Cs2AgCuCl4 (space group Fddd)
functional: r2SCAN+rVV10
hole mass (along a): 10 m_e

AgIO4 (space group I41/a)
functional: DFT (r2SCAN)
hole mass (in the ab plane): 2.7 m_e
hole mass (along c): 10 m_e

SrCa2ZnO4 (space group Cmcm)
functional: DFT (r2SCAN)
hole mass (along c): 1.5 m_e
hole mass (along a): 3.0 m_e
hole mass (along b): 6.2 m_e

tetragonal ordered CuIn0.5Ga0.5S2 (space group I-4)
functional: DFT (r2SCAN)
hole mass (in the ab plane): 1.1 m_e
hole mass (along c): 0.98 m_e

MnPO4·H2O (space group C2/c)
functional: r2SCAN+U
hole mass (at 8° from [101]): 3.7 m_e
hole mass (along b): 4.3 m_e
hole mass (at 13° from [10−1]): 13 m_e

monoclinic CuMn2Br5 (space group Cm)
functional: r2SCAN+U+rVV10
hole mass (at 7° from c): 2.0 m_e
hole mass (along b): 3.5 m_e
hole mass (at 7° from the normal to the bc plane): 17 m_e

Li4PbPtO6 (space group C2)
functional: DFT (r2SCAN)
hole mass (at 4° from the normal to the bc plane): 1.8 m_e
hole mass (at 4° from c): 3.0 m_e
hole mass (along b): 7.8 m_e

trigonal Ba5Ga6F2 (space group P-3c1)
functional: DFT (r2SCAN)
hole mass (in the ab plane): 0.73 m_e
hole mass (along c): 1.2 m_e